Simulation summary

crystal & symmetry & system & theory & result \\
\hline
C & Fd-3m & interstitial C next to interstitial H, in its lowest form at each charge & DD-r2SCAN & defect relaxation volume in charge state +1 at EF = E_VBM 12.5 Å3; V_rel (q = +1, EF = CBM) 13.4 Å3; biaxial strain coefficient of the defect formation energy ((001) plane, tensile positive), lowest value over all orientations, charge state +1, Fermi energy at the valence-band edge -807 meV/%; largest (most positive) strain derivative of the formation energy among defect orientations, (001) biaxial tension, charge state +1, Fermi level at the valence band maximum -350 meV/%; strain sensitivity of the defect formation energy under [110] uniaxial tensile stress, signed minimum over orientations (q = +1, Fermi level at VBM) -424 meV/%; maximum strain derivative of the defect formation energy over orientations, uniaxial tension along [110], charge state +1, Fermi level at the VBM -147 meV/% \\
cubic Si & Fd3̄m, cubic & W interstitial at the 30° Shockley partial dislocation, Burgers vector 1/6⟨112⟩, line along ⟨110⟩, glide plane (111), core structure: glide set, with its core atoms paired along the line, one defect per 15.4 Å of line & r2SCAN meta-GGA & W nearest-neighbour distance at the dislocation core (q = 0) 2.38 Å; Löwdin atomic charge of W at the dislocation core (defect charge state 0) 0.07 e; separation between the most favourable binding site and the centre of the dislocation core in charge state 0 3.4 Å; percentage excess in Voronoi volume, in the pristine core, at its preferred site in charge state 0 2.2 % \\